DFT results

| Formula | Space group | System | Method | Remark | ²⁹Si HFC A<sub>xx</sub> (principal value of smallest magnitude) [MHz] | Middle principal silicon-29 HFC value by magnitude [MHz] | ²⁹Si HF tensor principal value A<sub>ii</sub> (largest in magnitude) [MHz] |
|---|---|---|---|---|---|---|---|
| silicon | - | Se-N pair (Se<sub>Si</sub>–N<sub>Si</sub>), charge 0, spin 1/2, about C3v symmetry, nucleus: Si with 4 Si at 2.35 to 2.41 Å, 5.91 Å from the atom with the most spin, mean of 6 alike | HSE06 hybrid DFT | the cell is far too small for this state; sensitive to the k-mesh; the isotropic part lacks core polarization | -13.7 | -14.3 | -15.5 |
| zinc-blende SiGe | - | Zn interstitial defect, an ordered alloy, charge +1, spin 1/2, about Td symmetry, nucleus: Si with 4 Ge at 2.40 Å, 4.63 Å from the atom with the most spin, mean of 12 alike | HSE06 hybrid DFT | the isotropic part lacks core polarization | -3.52 | -3.66 | -7.14 |
| hafnon (hafnium silicate) | - | Y-F pair (Y<sub>Hf</sub>–F<sub>O</sub>), charge -1, spin 1/2, about Cs symmetry, nucleus: Si with 3 O at 1.63 to 1.64 Å and 1 F at 1.95 Å, with the most spin | HSE06 hybrid DFT | this charge is never the stable one; the isotropic part lacks core polarization | -587 | -589 | -707 |
| 4H-silicon carbide | - | Cl-B pair (Cl<sub>C</sub>–B<sub>C</sub>), 4H polytype, charge +1, spin 1/2, on the hexagonal site of C and the quasi-cubic site of C, about Cs symmetry, nucleus: Si with 4 C at 1.88 to 1.91 Å and 1 Si at 2.61 Å, 2.61 Å from the atom with the most spin | HSE06 hybrid DFT | rough, as it's sensitive to the k-mesh; the isotropic part lacks core polarization | -12.7 | -12.8 | -16.0 |
| monoclinic ZrO2 | P21/c | F on O's site next to Si on Zr's site, charge 0, spin 1/2, on the O site with 4 Zr at a mean 2.21 Å, about C1 symmetry, nucleus: Si with 3 O at 1.66 to 1.68 Å, part of the defect and with the most spin | HSE06 hybrid DFT | this charge is never the stable one; the isotropic part lacks core polarization | -1521 | -1522 | -1705 |
| hexagonal lanthana | P-3m1, #164 | Si-Ge pair (Si<sub>La</sub>–Ge<sub>La</sub>), charge +1, spin 1/2, about C1 symmetry, nucleus: Si with 4 O at 1.64 to 1.67 Å and 2 La at 3.24 to 3.25 Å, part of the defect, 3.73 Å from the atom with the most spin | HSE06 hybrid DFT | this charge is never the stable one; the isotropic part lacks core polarization | -0.15 | 0.26 | -1.00 |
| low quartz (silica) | - | substitutional Tc impurity at the Si site, charge 0, spin 1/2, about C2 symmetry, nucleus: Si with 4 O at 1.60 to 1.62 Å, 3.16 Å from the atom with the most spin, mean of 2 alike | HSE06 hybrid DFT | the ground state is unsure; the isotropic part lacks core polarization | 0.01 | -0.67 | -2.45 |
| beta-silicon nitride | P6<sub>3</sub>/m, #176 | substitutional Rh impurity at the Si site, charge -1, spin 1, about C1 symmetry, nucleus: Si with 4 N at 1.66 to 1.75 Å, 3.07 Å from the atom with the most spin | HSE06 hybrid DFT | the isotropic part lacks core polarization | -6.65 | -7.64 | -9.32 |
| sinoite (disilicon dinitride oxide) | - | N-F pair (N<sub>O</sub>–F<sub>O</sub>), charge +1, spin 1/2, about Cs symmetry, nucleus: Si with 3 N at 1.68 Å and 1 F at 1.78 Å, 3.17 Å from the atom with the most spin, mean of 2 alike | HSE06 hybrid DFT | the isotropic part lacks core polarization | 0.95 | 1.93 | 2.27 |
| α-aluminum oxide | R-3c, #167 | Si-Ca pair (Si<sub>Al</sub>–Ca<sub>Al</sub>), charge +1, spin 1/2, about C1 symmetry, nucleus: Si with 6 O at 1.80 to 1.84 Å, part of the defect, 5.28 Å from the atom with the most spin | HSE06 hybrid DFT | the isotropic part lacks core polarization | -0.07 | 0.33 | 0.38 |
| zircon-type ZrSiO<sub>4</sub> | - | Y-Al pair (Y<sub>Zr</sub>–Al<sub>Si</sub>), charge -1, spin 1/2, about Cs symmetry, nucleus: Si with 4 O at 1.61 to 1.63 Å, 4.02 Å from the atom with the most spin | HSE06 hybrid DFT | the isotropic part lacks core polarization | 0.27 | 0.89 | 0.94 |
| monoclinic hafnia | - | Si-Si pair (Si<sub>Hf</sub>–Si<sub>Hf</sub>), charge -1, spin 1/2, about C1 symmetry, nucleus: Si with 3 O at 1.67 to 1.70 Å, part of the defect and with the most spin | HSE06 hybrid DFT | this charge is never the stable one; the isotropic part lacks core polarization | -1594 | -1595 | -1772 |